At the HSE level, Cu on Si's site in 4H-SiC (space group P63mc) (4H polytype, charge -1, spin 1, on the hexagonal site of Si, about C3v symmetry, nucleus: Si with 4 C at 1.84 to 1.90 Å, 3.14 Å from the atom with the most spin, mean of 3 alike) (remark: not fully relaxed; the isotropic part lacks core polarization) shows a principal ²⁹Si hyperfine value (smallest in size) of 8.92 MHz, a principal ²⁹Si hyperfine value (middle in size) of 9.26 MHz and a principal ²⁹Si hyperfine value (largest in size) of 9.75 MHz.

At the HSE level, the C interstitial (C_i) in β-Ga2O3 (space group C2/m) (charge +3, spin 1/2, about Cs symmetry, nucleus: Ga with 6 O at 1.92 to 2.10 Å, 4.59 Å from the atom with the most spin) (remark: this charge is never the stable one) shows a quadrupole coupling eQVzz/h of ⁶⁹Ga of 14.6 MHz, a field-gradient asymmetry η of 0.54, a net spin on the atom (in its Voronoi cell) of 0.002 electrons, a net s spin on the atom (in its PAW sphere) of 0.001 electrons and a net p spin on the atom (in its PAW sphere) of 0.001 electrons.

At the vdW-DF2 level, SiMe3(OEt) adsorbed on bare Ru(0001) (coverage 0.99 per nm², intact) (remark: the same calculation in r2SCAN+rVV10 missed its lab check; at best metastable, as a reacted form is lower in r2SCAN+rVV10) shows an adsorption energy (negative if bound) of -0.61 eV.

At the rev-vdW-DF2 level, the reaction Al(iPr-amd)I2* → Al(iPr-amd)I* + I* on Al/Co-terminated CoAl(110) (iPr-amd: N,N'-diisopropylacetamidinate) (remark: the program warned about an electronic state) shows a Al-I distance in the transition state (breaking bond) of 3.58 Å, a magnitude of the transition state's imaginary frequency (rigid slab) of 21 cm-1, a net Bader charge on the adsorbate in the transition state of 0.21 e and a zero-point correction to the forward barrier of -0.01 eV.